Computed values

At the DD-r²SCAN level, the Sn_Ga–Cu_Ga center in ZB gallium monoarsenide (in its lowest form at each charge) shows a defect relaxation volume for q = 0 of 6.0 Å3, a minimum dE_f/dε over defect orientations for biaxial tensile strain in the (001) plane, charge state 0 of -69 meV/%, a largest (most positive or least negative) strain derivative of the formation energy among defect orientations, (001) biaxial tension, q = 0 of -3 meV/%, a strain derivative of the defect formation energy for uniaxial stress along [110] (tensile strain positive), charge state 0, minimum over defect orientations of -40 meV/% and a rate of change of the formation energy with uniaxial-stress tensile strain along [110], q = 0, highest value over orientations of 26 meV/%.
According to ωB97M-V/SMD//B3LYP-D4 with no outer waters, the [Ga(C9H6NO)(H2O)4]²⁺ complex in water (octahedral, singlet, ligand bound by 1 phenolic O and 1 ring N; ligand, in any protonation state: 8-hydroxyquinolinate) has a Wiberg bond order from Ga to the ligand's phenolic O of 0.52, a ligand ring N–Ga Wiberg bond order of 0.45, a WBI_min(Ga–OH2) of 0.36 and a maximum gallium–water bond order (Wiberg) of 0.39.
According to r²SCAN+rVV10, Si-doped layered hexagonal AlN with charge-compensating cation vacancies (Si on 6.25%, vacancies on 2.08% of cation sites), layers held flat (clamped to the wurtzite phase's (0001) plane at +2% biaxial strain, one quasi-random Al44Si3N48 cell) has a volume/cation of 18.57 Å3, a ratio of the c to the a lattice parameter of 1.364 and an in-plane film stress, averaged over the two in-plane directions (tensile > 0) of -18.8 GPa.
According to DD-r²SCAN, a vacancy of Al in rhombohedral LaAlO3 (space group R-3c) (net spin 2 μB at charge +1 and 1 μB at charge 0, in a metastable form at charge 0) (remark: the same atoms are lower as another defect; the carrier changes its orbital on the way; from an extrapolated curve; such barriers missed their lab check, and real ones can be far lower) has a classical activation energy for electron capture at charge +1, from the CC diagram of 1.85 eV and an E_b,p (classical, CC diagram, q = 0 before capture) of 0.00 eV.
According to r²SCAN on HSE06 geometries, a Ta_Al center in alpha-aluminum(III) oxide (charge +1, spin 1/2, about C1 symmetry, nucleus: O with 3 Al at 1.86 to 2.04 Å and 1 Ta at 2.09 Å, 2.09 Å from the atom with the most spin) has a nuclear quadrupole coupling constant of ¹⁷O of 2.64 MHz and a spin density integrated over the atom's Voronoi cell of 0.046 electrons.
According to harmonic transition-state theory on r²SCAN+rVV10//rev-vdW-DF2, the reaction Ni(Me-amd)2* → Ni(Me-amd)* + Me-amd* on Ni(111) (Me-amd: N,N'-dimethylacetamidinate) (remark: the same calculation in rev-vdW-DF2 missed its lab check on barriers; the barrier may be too low, as DFT didn't follow the whole path) has a log10 of the forward rate constant in s⁻¹ at 200 °C of 7.2, a log10 of the forward rate constant in s⁻¹ at 300 °C of 8.7, a log10 of the forward rate constant in s⁻¹ at 400 °C of 9.7, a base-10 logarithm of the per-site reverse rate constant in s⁻¹ at 300 °C and unit coverages of 6.1 and a base-10 logarithm of the reactive sticking coefficient at 300 °C of 0.0.
According to HSE06, the O_i–Ge_Y center in C-type yttrium sesquioxide (charge 0, spin 1/2, on the Y site with 6 O at a mean 2.28 Å, about C1 symmetry) (remark: this charge is never the stable one) has a total spin-up minus spin-down population of the Ge atoms of 0.01 electrons, a total spin-up minus spin-down population of the O atoms of 1.02 electrons and a total spin-up minus spin-down population of the Y atoms of -0.03 electrons.
According to r²SCAN on HSE06 geometries, Mg on In's site next to interstitial F in bixbyite In2O3 (space group Ia-3) (charge -1, spin 1/2, on the In site with 6 O at a mean 2.18 Å, about C1 symmetry, nucleus: Mg with 6 O at 2.01 to 2.20 Å, part of the defect, 2.01 Å from the atom with the most spin) (remark: a lower, rearranged state exists) has a ²⁵Mg quadrupolar coupling constant C_Q of -8.29 MHz and a spin density integrated over the atom's Voronoi cell of -0.005 electrons.
At the HSE06 level, the Vac_B–N_B center in h-boron nitride (space group No. 194) (at the measured lattice, charge +1, spin 1, about C2v symmetry, nucleus: B with 3 N at 1.43 to 1.46 Å, 2.37 Å from the atom with the most spin, mean of 2 alike) (remark: in a test radical the isotropic part was over 25% off the all-electron value) shows a smallest-magnitude principal value of the ¹¹B hyperfine tensor of -0.81 MHz, an intermediate-magnitude principal value of A(¹¹B) of 1.47 MHz, a ¹¹B principal hyperfine component A_zz (largest in magnitude) of -2.72 MHz and a core polarisation term of the ¹¹B isotropic HFCC of -2.07 MHz.
At the DD-PBE0 on HSE06 geometries level, the Sc_Si–P_C center in 4H-carborundum (space group No. 186) (4H polytype, charge +1, spin 1/2, on the quasi-cubic site of C and the quasi-cubic site of Si, about Cs symmetry, nucleus: Si with 4 C at 1.84 to 1.94 Å, 1.91 Å from the atom with the most spin) shows a spin density integrated over the atom's Voronoi cell of 0.005 electrons.
At the rev-vdW-DF2 level, subsurface interstitial S under the stepped Ru(10-15) surface (1.0 S atoms/nm², most stable site up to 2.15 Å deep) (remark: a host atom moved far off its site; metastable, as a structure with a displaced host atom lies lower) shows a S local vibrational mode (LVM) frequency, lowest of three, host frozen of 252 cm⁻¹, a middle of three vibrational eigenfrequencies with only the S atom free to move of 296 cm⁻¹ and a S vib. freq. (fixed host, max. of 3 modes) of 453 cm⁻¹.
At the RPBE-D3//r²SCAN+rVV10 level, W(CO)6 at the clean hexagonal La2O3(0001) surface (coverage 0.83 per nm², intact) (remark: not checked against measurements) shows an adsorption energy (negative if bound) of -0.26 eV.
According to HSE06, the Y_Zr–P_Si center in zircon-type ZrSiO4 (charge +1, spin 1/2, about Cs symmetry, nucleus: O with 1 Si at 1.60 Å and 2 Zr at 2.15 to 2.30 Å, 2.67 Å from the atom with the most spin, mean of 2 alike) (remark: the sign means little, as η is near 1) has a nuclear quadrupole coupling constant of ¹⁷O of -2.36 MHz and an EFG asymmetry (V_xx − V_yy)/V_zz of 0.99.
According to r2SCAN, an H atom (neighbours In at 1.83 Å (which has 5 O), In at 2.08 Å (5 O); nearest O at 2.53 and 2.79 Å) at an O vacancy holding two H (charge 0; as two H on metals; the missing O was bonded to 2 Ga and 1 Zn; nearest metals Ga at 1.6 Å, Ga at 2.1 Å, Zn at 2.1 Å, Ga at 3.2 Å and In at 3.5 Å) in In-Ga-Zn oxide (amorphous, 10:1:1 metal atomic ratio) (remark: such values missed their lab check, which had only other elements; a learned potential made the glass; includes a lasting rearrangement of the glass) has a ²H quadrupolar coupling constant (C_Q) of 0.062 MHz and an electric-field-gradient (EFG) asymmetry η of 0.09.
At the RPBE//rev-vdW-DF2 level, the reaction Al(C2H5)2(dmap)* → Al(C2H5)(dmap)* + C2H5* on Al/Cu-terminated θ-CuAl2(101) (dmap: 1-dimethylamino-2-propoxide) (remark: this method puts whole depositions too far uphill) shows a ΔE_rxn (species adsorbed separately) of -0.60 eV.
At the DD-PBE0 on HSE06 geometries level, the Ga_Hf–F_O center in ordered Hf0.5Zr0.5O2 (space group No. 7) (polar orthorhombic phase, Hf and Zr in alternate (001) planes, charge -1, spin 1/2, on the O site with 2 Hf and 1 Zr at a mean 2.11 Å, about C1 symmetry, nucleus: Zr with 7 O at 2.01 to 2.30 Å, 3.45 Å from the atom with the most spin) (remark: this charge is never the stable one; the sign means little, as η is near 1) shows a ⁹¹Zr nuclear quadrupole coupling constant (NQCC) of 25.5 MHz.